Computed values

Within DFT (r2SCAN), GeTe (germanium(II) telluride) (R3m) (polar rhombohedral structure, in biaxial tension in (0001), equal strains in the plane, free along its normal) (remark: past the first instability in r2SCAN) is found to have a distance between the Ge-Te neighbours that the load stretches most (at 4% biaxial strain) of 2.876 Å, a distance between the Ge-Te neighbours that the load stretches most (at 6% biaxial strain) of 2.907 Å, a distance between the Ge-Te neighbours that the load stretches most (at 8% biaxial strain) of 2.937 Å, a distance between the Ge-Te neighbours that the load stretches most (at 10% biaxial strain) of 2.966 Å, a distance between the Ge-Te neighbours that the load stretches most (at 12% biaxial strain) of 2.996 Å and a distance between the Ge-Te neighbours that the load stretches most (at 14% biaxial strain) of 3.036 Å. Within hybrid DFT (HSE06), the (Mn_Ga–Al_Ga) defect complex in GaN (gallium mononitride) (charge -1, spin 5/2, about C1 symmetry, nucleus: Ga with 4 N at 1.90 to 1.96 Å, 3.2 Å from the atom with the most spin, mean of 2 alike) is found to have a quadrupole coupling eQVzz/h of ⁶⁹Ga of -13.0 MHz, a field-gradient asymmetry η of 0.25, a net spin on the atom (in its Voronoi cell) of 0.010 electrons, a net s spin on the atom (in its PAW sphere) of 0.002 electrons, a net p spin on the atom (in its PAW sphere) of 0.003 electrons and a net d spin on the atom (in its PAW sphere) of 0.003 electrons.